Simulation summary

Formula  Space group  Theory  Result
PaIBr3  C2/m  r2SCAN+rVV10  mean Bader effective charge Q_B of Pa 2.25 e; mean Bader effective charge Q_B of I -0.50 e; mean Bader effective charge Q_B of Br -0.58 e
Zr3InN  P-1  r²SCAN  mean Bader effective charge Q_B of Zr 1.02 e; mean Bader effective charge Q_B of In -1.09 e; mean Bader effective charge Q_B of N -1.96 e